Simulation summary

We ran PBEsol on TiNbAlC(11$\bar{2}$0) surface (P$\bar{6}$m2) (film thickness 7.6 Å) and found that its specific surface energy is 2.82 J/m².
We ran PET-OMat-S (machine-learned potential) on lithium arsenide(110) surface (Fm$\bar{3}$m) (film thickness 6.5 Å) and found that its specific surface energy is 0.69 J/m².